[binary-encounter-Bethe (BEB) theory on Hartree-Fock orbitals with an ωB97M-V threshold] gaseous AsH2(SiMe3), name: (trimethylsilyl)arsine (remark: this method missed its lab check): total electron-impact ionization cross section at the peak = 16.8 Å²
[binary-encounter-Bethe (BEB) theory on G0W0 levels//ωB97X-D3(BJ)] gaseous Te(OH)2, name: dihydroxotellurium (remark: this method missed its lab check): total electron-impact ionization cross section at the peak = 9.07 Å²
[binary-encounter-Bethe (BEB) theory on G0W0 levels//ωB97X-D3(BJ)] gaseous Si(NH2)(NMe2), name: amido(dimethylamido)silicon (remark: this method missed its lab check): total electron-impact ionization cross section at the peak = 15.0 Å²
[binary-encounter-Bethe (BEB) theory on G0W0 levels//ωB97X-D3(BJ)] gaseous GeFBr2, name: dibromofluorogermyl radical (remark: this method missed its lab check): total electron-impact ionization cross section at the peak = 12.3 Å²
[binary-encounter-Bethe (BEB) theory on Hartree-Fock orbitals with an ωB97M-V threshold] gaseous Zr(NMe2)3(OSiH3), name: tris(dimethylamido)(siloxo)zirconium (remark: not checked against measurements): total electron-impact ionization cross section at the peak = 32.7 Å², electron energy at the ionization cross section maximum = 76 eV
[binary-encounter-Bethe (BEB) theory on G0W0 levels//ωB97X-D3(BJ)] gaseous GaMe(OMe)2, name: dimethoxo(methyl)gallium (remark: this method missed its lab check): total electron-impact ionization cross section at the peak = 15.9 Å²
[binary-encounter-Bethe (BEB) theory on Hartree-Fock orbitals with an ωB97M-V threshold] gaseous SiH2(NHtBu), name: (tert-butylamido)dihydridosilicon (remark: this method missed its lab check): total electron-impact ionization cross section at the peak = 16.7 Å²
[binary-encounter-Bethe (BEB) theory on Hartree-Fock orbitals with an ωB97M-V threshold] gaseous MgCl(NHMe), name: chloro(methylamido)magnesium (remark: this method missed its lab check): total electron-impact ionization cross section at the peak = 11.3 Å²
[binary-encounter-Bethe (BEB) theory on Hartree-Fock orbitals with an ωB97M-V threshold] gaseous B(SiH3)3, name: tris(silyl)borane (remark: this method missed its lab check): total electron-impact ionization cross section at the peak = 15.4 Å²
[binary-encounter-Bethe (BEB) theory on Hartree-Fock orbitals with an ωB97M-V threshold] gaseous AlH2, name: aluminium dihydride (remark: this method missed its lab check): total electron-impact ionization cross section at the peak = 4.87 Å²
[binary-encounter-Bethe (BEB) theory on Hartree-Fock orbitals with an ωB97M-V threshold] gaseous SnH2(vinyl), name: dihydrido(vinyl)tin (remark: this method missed its lab check): total electron-impact ionization cross section at the peak = 9.90 Å²
[binary-encounter-Bethe (BEB) theory on Hartree-Fock orbitals with an ωB97M-V threshold] gaseous LaCp2(SiH3), name: bis(cyclopentadienyl)(silyl)lanthanum (remark: not checked against measurements): total electron-impact ionization cross section at the peak = 32.1 Å², electron energy at the ionization cross section maximum = 67 eV
[binary-encounter-Bethe (BEB) theory on G0W0 levels//ωB97X-D3(BJ)] gaseous MgBr(NH2), name: amidobromomagnesium (remark: this method missed its lab check): total electron-impact ionization cross section at the peak = 10.2 Å²
[binary-encounter-Bethe (BEB) theory on G0W0 levels//ωB97X-D3(BJ)] gaseous SiCl2(PH3), name: dichloro(phosphine)silicon (remark: this method missed its lab check): total electron-impact ionization cross section at the peak = 16.0 Å²
[binary-encounter-Bethe (BEB) theory on Hartree-Fock orbitals with an ωB97M-V threshold] gaseous CCl2BrI, name: bromodichloroiodomethane (remark: this method missed its lab check): total electron-impact ionization cross section at the peak = 16.3 Å²
[binary-encounter-Bethe (BEB) theory on G0W0 levels//ωB97X-D3(BJ)] gaseous RuS, name: ruthenium monosulfide (remark: not checked against measurements): total electron-impact ionization cross section at the peak = 11.5 Å², electron energy at the ionization cross section maximum = 62 eV
[binary-encounter-Bethe (BEB) theory on G0W0 levels//ωB97X-D3(BJ)] gaseous Cu(OH)(iPr-amd), name: (N,N'-diisopropylacetamidinato)(hydroxo)copper (remark: not checked against measurements): total electron-impact ionization cross section at the peak = 30.8 Å², electron energy at the ionization cross section maximum = 86 eV
[binary-encounter-Bethe (BEB) theory on G0W0 levels//ωB97X-D3(BJ)] gaseous SbH2Me, name: dihydrido(methyl)antimony (remark: this method missed its lab check): total electron-impact ionization cross section at the peak = 9.13 Å²
[binary-encounter-Bethe (BEB) theory on Hartree-Fock orbitals with an ωB97M-V threshold] gaseous Si(NMe2)2(OEt), name: bis(dimethylamido)(ethoxo)silicon (remark: this method missed its lab check): total electron-impact ionization cross section at the peak = 25.0 Å²
[binary-encounter-Bethe (BEB) theory on Hartree-Fock orbitals with an ωB97M-V threshold] gaseous SbCl2(NCO), name: dichloro(isocyanato)antimony (remark: this method missed its lab check): total electron-impact ionization cross section at the peak = 13.4 Å²
[binary-encounter-Bethe (BEB) theory on G0W0 levels//ωB97X-D3(BJ)] gaseous SF3, name: sulfur trifluoride (remark: this method missed its lab check): total electron-impact ionization cross section at the peak = 6.53 Å²
[binary-encounter-Bethe (BEB) theory on G0W0 levels//ωB97X-D3(BJ)] gaseous BBr3, name: boron tribromide (remark: this method missed its lab check): total electron-impact ionization cross section at the peak = 14.2 Å²
[binary-encounter-Bethe (BEB) theory on Hartree-Fock orbitals with an ωB97M-V threshold] gaseous Cr(CO)5(NCMe), name: (acetonitrile)pentacarbonylchromium (remark: not checked against measurements; its ionization threshold is unsure): total electron-impact ionization cross section at the peak = 22.9 Å², electron energy at the ionization cross section maximum = 94 eV
[binary-encounter-Bethe (BEB) theory on Hartree-Fock orbitals with an ωB97M-V threshold] gaseous PFBr, name: bromofluorophosphorus (remark: this method missed its lab check): total electron-impact ionization cross section at the peak = 7.78 Å²